Calculated properties

YCuO3 in No. 167
functional: PBEsol+DMFT
largest paramagnetic-state d-shell local moment at long times: 0.122 μB
highest instantaneous on-site magnetic moment of the d electrons: 0.949 μB
quasi-particle mass in units of the bare band mass: 1.338

RhAgCuAl5 in No. 156
functional: PBEsol+DMFT
largest paramagnetic-state d-shell local moment at long times: 0.000 μB
highest instantaneous on-site magnetic moment of the d electrons: 1.067 μB
quasi-particle mass in units of the bare band mass: 1.008

Mn5FeAu2N2 in No. 139
functional: PBEsol+DMFT
largest paramagnetic-state d-shell local moment at long times: 3.518 μB
highest instantaneous on-site magnetic moment of the d electrons: 3.690 μB

Ti4CoCu8Al3 in No. 123, at 8 GPa
functional: PBEsol+DMFT
largest paramagnetic-state d-shell local moment at long times: 0.750 μB
highest instantaneous on-site magnetic moment of the d electrons: 1.692 μB
quasi-particle mass in units of the bare band mass: 1.548

MnFe2Al4 in No. 166, at 15 GPa
functional: PBEsol+DMFT
largest paramagnetic-state d-shell local moment at long times: 2.768 μB
highest instantaneous on-site magnetic moment of the d electrons: 3.061 μB

Fe2Pt3Ni2 in I4mm
functional: PBEsol+DMFT
largest paramagnetic-state d-shell local moment at long times: 2.512 μB
highest instantaneous on-site magnetic moment of the d electrons: 2.772 μB

Ru4FeAl3 in P4/mmm, -2.25% uniaxial strain along [001]
functional: PBEsol+DMFT
largest paramagnetic-state d-shell local moment at long times: 2.302 μB
highest instantaneous on-site magnetic moment of the d electrons: 2.621 μB
quasi-particle mass in units of the bare band mass: 1.638

Co6InGa3Al2 in No. 8
functional: PBEsol+DMFT
largest paramagnetic-state d-shell local moment at long times: 0.229 μB
highest instantaneous on-site magnetic moment of the d electrons: 1.366 μB
quasi-particle mass in units of the bare band mass: 1.498